Computed values

We ran TPSS on tetragonal LaVO4 [I4_1/amd, No. 141] (+1% uniaxial strain along [100]) (remark: doubtful) and found that its hole mass (harmonic mean over directions) is 1.555 m_e.